Simulation summary

Task: estimate the PBEsol+U result for strontium molybdate (SrMoO4) (R-3m) (in the unit cell of SrUO4).
Answer: lowest optical phonon frequency at Γ (imaginary shown as negative) -376.4 cm-1

Task: estimate the DFT-r2SCAN result for HfTi3Mo2Pt2 (I4mm) (-1.2% equibiaxial strain in (110)).
Answer: density of states within about 0.2 eV of the Fermi energy 0.631 states/eV per atom, energy relative to the unstrained structure 3.845 meV/atom and avg. in-plane stress (+ = tension) -3.339 GPa

Task: estimate the MACE-MPA-0 (machine-learned potential) result for full-Heusler ZrRu2Sn (-0.5% equibiaxial strain in (001)).
Answer: lowest optical phonon frequency at Γ (imaginary shown as negative) 195.1 cm-1

Q: What does TM give for Ta3RhPt2 (P4/mmm)?
A: The E_form is -0.6 eV per atom.